{"formula": "N occupying the oxygen site in amorphous 1:3:2 In-Ga-Zn oxide", "case": "O site, original bond lengths 1.87 Å (Ga), 2.07 Å (In), 2.07 Å (In)", "xc": "HISS", "remark": "a learned potential made the glass; not checked against measurements, and a related check on crystals missed; a single hole may be bound too weakly; one site in one model", "effective correlation energy U [eV]": 1.98}
{"formula": "O_Ti defect 3.1 Å beneath the Si/Ti-terminated (210) surface of TiSi", "case": "axes b < c < a, O relaxes off the site", "xc": "rev-vdW-DF2", "height of O above the clean surface's top atoms [Å]": -2.17, "displacement of O from the lattice site [Å]": 1.67, "distance from O to the nearest Si [Å]": 1.83, "distance from O to the nearest Ti [Å]": 2.02, "Bader charge of O [e]": -1.40, "largest displacement of a host atom [Å]": 0.41}
{"formula": "the gas-phase dissociative ionization e⁻ + Ta(NEt)H3 → TaH3⁺ + NEt + 2 e⁻", "xc": "CCSD(T)//ωB97X-D3(BJ)", "remark": "not checked against measurements", "thermochemical threshold energy at 0 K [eV]": 14.50}
{"formula": "SiHCl3 adsorbed on Si-terminated NiSi2(111)", "xc": "RPBE//rev-vdW-DF2", "remark": "the same calculation in rev-vdW-DF2 missed its lab check", "adsorption energy (negative if bound) [eV]": 0.23, "formation energy (against HCl(g), SiH4(g) and H2(g)) [eV]": -1.91}